wurtzite AlN, hydrogen–zirconium defect pair ($\mathrm{H_{i}}$–$\mathrm{Zr_{Al}}$), charge +1, spin 1/2, about Cs symmetry, nucleus: Al with 4 N at 1.88 to 1.90 Å, 4.06 Å from the atom with the most spin | DD-PBE0 on HSE06 geometries (remark: this charge is never the stable one; the isotropic part lacks core polarization) | isotropic ²⁷Al hyperfine coupling a: 19.6 MHz | axial ²⁷Al hyperfine coupling b (A∥ = a + 2b): 2.20 MHz